DFT results

O11 V6 (space group P-1)
functional: DFT-HSE06
magnetic moment: 0.5 μB/atom

In2AlN3 (space group Cmc21)
functional: DFT-r2SCAN
magnetic moment: 0.0 μB/atom

L12 Fe3Ga
functional: DFT-r2SCAN
magnetic moment: 1.8 μB/atom

Hg1 Se3 Zn2 (space group Cc)
functional: DFT-r2SCAN
magnetic moment: 0.0 μB/atom

ordered Sr0.25Ca0.75O (space group Pm-3m)
functional: r2SCANh
magnetic moment: 0.0 μB/atom

Co1 K2 Pt2 S4 (space group Fmmm)
functional: DFT-HSE06
remark: the magnetic order is undecided
magnetic moment: 0.0 μB/atom

As1 Cl1 Co2 O4 (space group P2_1/m)
functional: DFT-r2SCAN
magnetic moment: 0.0 μB/atom

marcasite FeS2 (space group Pnnm)
functional: DFT-r2SCAN
magnetic moment: 0.0 μB/atom

B1 Fe1 (space group Cmcm)
functional: DFT-r2SCAN
magnetic moment: 1.0 μB/atom
experimental value: B1 Fe1 (Pnma): saturation moment per atom 0.56 μB (extrapolated to 0 K)

Mo2 Os1 Ta3 (space group P-3m1)
functional: DFT-r2SCAN
magnetic moment: 0.0 μB/atom

Cl6 In1 Na3 (space group P-31c)
functional: r2SCAN+rVV10
magnetic moment: 0.0 μB/atom

Li5 P1 S1 (space group P4/mmm)
functional: DFT-r2SCAN
magnetic moment: 0.0 μB/atom

Cd1 Ga1 Sb1 Te1 (space group R3m)
functional: DFT-r2SCAN
magnetic moment: 0.0 μB/atom

Na2 O6 Te1 Zr1 (space group P2_1/c)
functional: r2SCAN+rVV10
magnetic moment: 0.0 μB/atom

Ti2VPt5 (space group P4/mmm)
functional: DFT-r2SCAN
magnetic moment: 0.0 μB/atom

N4 W1 Zr3 (space group Pm-3m)
functional: DFT-r2SCAN
magnetic moment: 0.1 μB/atom